Relaxed structures from a DFT study of CHOH adsorbed on Ru(0001) precovered with 5.9 Cl per nm²

They can include metastable forms and reference structures, such as a clean host or a free molecule. Learned potentials proposed many of the starting structures, and made any amorphous part.

A slab (CCl6H2ORu64), relaxed in rev-vdW-DF2 with the first 32 atoms held:
74
Lattice="10.8425 0 0 -5.4212 9.3898 0 0 0 22.5" pbc="T T F"
Ru 0 1.565 6
Ru 2.711 1.565 6
Ru 5.421 1.565 6
Ru 8.132 1.565 6
Ru -1.355 3.912 6
Ru 1.355 3.912 6
Ru 4.066 3.912 6
Ru 6.777 3.912 6
Ru -2.711 6.26 6
Ru 0 6.26 6
Ru 2.711 6.26 6
Ru 5.421 6.26 6
Ru -4.066 8.607 6
Ru -1.355 8.607 6
Ru 1.355 8.607 6
Ru 4.066 8.607 6
Ru 1.355 0.783 8.138
Ru 4.066 0.783 8.138
Ru 6.777 0.783 8.138
Ru 9.487 0.783 8.138
Ru 0 3.13 8.138
Ru 2.711 3.13 8.138
Ru 5.421 3.13 8.138
Ru 8.132 3.13 8.138
Ru -1.355 5.477 8.138
Ru 1.355 5.477 8.138
Ru 4.066 5.477 8.138
Ru 6.777 5.477 8.138
Ru -2.711 7.825 8.138
Ru 0 7.825 8.138
Ru 2.711 7.825 8.138
Ru 5.421 7.825 8.138
Ru -4.061 8.601 10.248
Ru 0.012 1.567 10.258
Ru 2.71 1.563 10.263
Ru 5.435 1.582 10.279
Ru 8.121 1.583 10.283
Ru -1.354 3.91 10.277
Ru 1.358 3.917 10.279
Ru 4.084 3.907 10.274
Ru 6.779 3.905 10.275
Ru -2.7 6.244 10.278
Ru 5.421 6.25 10.275
Ru 0.005 6.253 10.276
Ru 2.713 6.259 10.271
Ru -1.35 8.587 10.275
Ru 1.358 8.598 10.257
Ru 4.068 8.591 10.274
Ru 1.351 0.746 12.309
Ru 6.776 0.737 12.32
Ru 4.062 0.785 12.293
Ru 9.501 0.797 12.29
Ru -0.008 3.104 12.312
Ru 2.718 3.101 12.308
Ru 1.386 5.474 12.328
Ru 4.031 5.502 12.338
Ru 6.763 5.482 12.305
Ru -2.741 7.825 12.313
Ru 0.034 7.83 12.319
Ru 2.691 7.841 12.318
Ru 5.442 7.829 12.316
Ru -1.335 5.509 12.353
Ru 5.397 3.096 12.496
Ru 8.156 3.105 12.473
C 6.775 3.576 13.942
Cl 4.001 2.174 14.296
Cl -1.225 2.26 14.276
Cl -4.092 8.614 14.276
Cl 1.345 8.696 14.295
O 6.74 4.94 14.389
Cl 2.713 5.383 14.382
Cl -1.283 5.824 14.703
H 6.805 2.911 14.824
H 7.643 5.203 14.77

A slab (CCl6H2ORu64), relaxed in rev-vdW-DF2 with the first 32 atoms held:
74
Lattice="10.8425 0 0 -5.4212 9.3898 0 0 0 22.5" pbc="T T F"
Ru 0 1.565 6
Ru 2.711 1.565 6
Ru 5.421 1.565 6
Ru 8.132 1.565 6
Ru -1.355 3.912 6
Ru 1.355 3.912 6
Ru 4.066 3.912 6
Ru 6.777 3.912 6
Ru -2.711 6.26 6
Ru 0 6.26 6
Ru 2.711 6.26 6
Ru 5.421 6.26 6
Ru -4.066 8.607 6
Ru -1.355 8.607 6
Ru 1.355 8.607 6
Ru 4.066 8.607 6
Ru 1.355 0.783 8.138
Ru 4.066 0.783 8.138
Ru 6.777 0.783 8.138
Ru 9.487 0.783 8.138
Ru 0 3.13 8.138
Ru 2.711 3.13 8.138
Ru 5.421 3.13 8.138
Ru 8.132 3.13 8.138
Ru -1.355 5.477 8.138
Ru 1.355 5.477 8.138
Ru 4.066 5.477 8.138
Ru 6.777 5.477 8.138
Ru -2.711 7.825 8.138
Ru 0 7.825 8.138
Ru 2.711 7.825 8.138
Ru 5.421 7.825 8.138
Ru -1.351 3.916 10.246
Ru 0.002 1.568 10.253
Ru 2.713 1.554 10.268
Ru 5.429 1.575 10.28
Ru 8.129 1.571 10.259
Ru 1.355 3.919 10.275
Ru 4.087 3.909 10.269
Ru 6.778 3.903 10.271
Ru 5.423 6.25 10.278
Ru -2.702 6.254 10.276
Ru 0.003 6.258 10.276
Ru 2.719 6.257 10.274
Ru -4.06 8.604 10.265
Ru -1.35 8.588 10.279
Ru 1.354 8.591 10.256
Ru 4.067 8.594 10.277
Ru 6.792 0.744 12.313
Ru 1.318 0.792 12.317
Ru 4.056 0.778 12.306
Ru 9.508 0.808 12.315
Ru -0.035 3.107 12.316
Ru 2.73 3.11 12.296
Ru 8.111 3.114 12.337
Ru -1.332 5.475 12.342
Ru 1.389 5.479 12.327
Ru 4.034 5.496 12.342
Ru 6.769 5.464 12.315
Ru -2.749 7.827 12.329
Ru 0.026 7.831 12.327
Ru 2.691 7.835 12.321
Ru 5.454 7.817 12.331
Ru 5.418 3.07 12.499
C 6.907 3.406 13.95
Cl -0.076 1.651 14.284
Cl 4.008 2.185 14.295
Cl 1.349 8.688 14.288
O 6.826 4.77 14.394
Cl 2.726 5.376 14.381
Cl -4.053 7.898 14.382
Cl -1.14 5.539 14.694
H 6.892 2.727 14.821
H 7.722 5.053 14.766

A slab (CCl6H2ORu64), relaxed in rev-vdW-DF2 with the first 32 atoms held:
74
Lattice="10.8425 0 0 -5.4212 9.3898 0 0 0 22.5" pbc="T T F"
Ru 0 1.565 6
Ru 2.711 1.565 6
Ru 5.421 1.565 6
Ru 8.132 1.565 6
Ru -1.355 3.912 6
Ru 1.355 3.912 6
Ru 4.066 3.912 6
Ru 6.777 3.912 6
Ru -2.711 6.26 6
Ru 0 6.26 6
Ru 2.711 6.26 6
Ru 5.421 6.26 6
Ru -4.066 8.607 6
Ru -1.355 8.607 6
Ru 1.355 8.607 6
Ru 4.066 8.607 6
Ru 1.355 0.783 8.138
Ru 4.066 0.783 8.138
Ru 6.777 0.783 8.138
Ru 9.487 0.783 8.138
Ru 0 3.13 8.138
Ru 2.711 3.13 8.138
Ru 5.421 3.13 8.138
Ru 8.132 3.13 8.138
Ru -1.355 5.477 8.138
Ru 1.355 5.477 8.138
Ru 4.066 5.477 8.138
Ru 6.777 5.477 8.138
Ru -2.711 7.825 8.138
Ru 0 7.825 8.138
Ru 2.711 7.825 8.138
Ru 5.421 7.825 8.138
Ru 0.001 1.561 10.266
Ru 2.712 1.553 10.283
Ru 5.42 1.551 10.266
Ru 8.146 1.558 10.258
Ru -1.355 3.904 10.268
Ru 1.36 3.895 10.267
Ru 4.065 3.91 10.257
Ru 6.783 3.911 10.261
Ru -2.707 6.267 10.28
Ru -0.017 6.286 10.293
Ru 2.72 6.264 10.272
Ru 5.423 6.252 10.266
Ru -4.047 8.603 10.272
Ru -1.352 8.592 10.281
Ru 1.359 8.592 10.263
Ru 4.068 8.608 10.275
Ru 1.322 0.808 12.339
Ru 4.061 0.794 12.316
Ru 6.795 0.807 12.296
Ru 9.522 0.784 12.332
Ru -0.012 3.143 12.31
Ru 2.742 3.141 12.324
Ru 5.434 3.124 12.297
Ru 8.113 3.113 12.309
Ru -1.348 5.432 12.332
Ru 4.051 5.433 12.325
Ru 1.339 5.464 12.289
Ru 6.772 5.475 12.316
Ru 2.693 7.827 12.322
Ru 5.425 7.793 12.301
Ru -2.726 7.794 12.497
Ru 0.034 7.831 12.515
C -1.379 8.225 13.965
Cl 6.801 2.352 14.283
Cl -0.166 4.621 14.299
Cl 6.666 6.898 14.286
O 4.016 0.217 14.426
Cl -0.02 0.788 14.388
Cl 3.387 4.306 14.38
Cl 1.582 7.808 14.439
H 4.844 0.421 14.917
H -1.364 7.567 14.851

A slab (CCl6H2ORu64), relaxed in rev-vdW-DF2 with the first 32 atoms held:
74
Lattice="10.8425 0 0 -5.4212 9.3898 0 0 0 22.5" pbc="T T F"
Ru 0 1.565 6
Ru 2.711 1.565 6
Ru 5.421 1.565 6
Ru 8.132 1.565 6
Ru -1.355 3.912 6
Ru 1.355 3.912 6
Ru 4.066 3.912 6
Ru 6.777 3.912 6
Ru -2.711 6.26 6
Ru 0 6.26 6
Ru 2.711 6.26 6
Ru 5.421 6.26 6
Ru -4.066 8.607 6
Ru -1.355 8.607 6
Ru 1.355 8.607 6
Ru 4.066 8.607 6
Ru 1.355 0.783 8.138
Ru 4.066 0.783 8.138
Ru 6.777 0.783 8.138
Ru 9.487 0.783 8.138
Ru 0 3.13 8.138
Ru 2.711 3.13 8.138
Ru 5.421 3.13 8.138
Ru 8.132 3.13 8.138
Ru -1.355 5.477 8.138
Ru 1.355 5.477 8.138
Ru 4.066 5.477 8.138
Ru 6.777 5.477 8.138
Ru -2.711 7.825 8.138
Ru 0 7.825 8.138
Ru 2.711 7.825 8.138
Ru 5.421 7.825 8.138
Ru -0.002 1.561 10.278
Ru 2.708 1.57 10.276
Ru 5.424 1.563 10.257
Ru 8.158 1.556 10.253
Ru -1.342 3.91 10.276
Ru 1.353 3.885 10.287
Ru 4.076 3.906 10.26
Ru 6.775 3.921 10.257
Ru -2.707 6.254 10.272
Ru -0.004 6.261 10.268
Ru 2.725 6.264 10.273
Ru 5.43 6.251 10.266
Ru -4.079 8.612 10.283
Ru -1.348 8.607 10.262
Ru 1.363 8.603 10.262
Ru 4.077 8.609 10.281
Ru 4.061 0.78 12.308
Ru 6.799 0.808 12.305
Ru 5.445 3.111 12.305
Ru 8.094 3.122 12.302
Ru 2.755 3.162 12.331
Ru 4.063 5.436 12.313
Ru -1.35 5.459 12.321
Ru 1.361 5.474 12.288
Ru 6.767 5.5 12.325
Ru -2.691 7.842 12.299
Ru 0.034 7.834 12.316
Ru 1.413 0.767 12.423
Ru 9.472 0.774 12.404
Ru 2.668 7.845 12.371
Ru 5.435 7.75 12.377
Ru -0.032 3.176 12.465
H 4.055 8.612 13.389
C -0.029 1.536 13.661
Cl 2.88 0.043 14.292
Cl 6.744 2.362 14.26
Cl 3.028 4.486 14.343
Cl -0.618 4.563 14.417
Cl 6.242 6.598 14.405
Cl 1.261 7.633 14.376
O -0.046 1.453 14.997
H 0.557 2.115 15.397
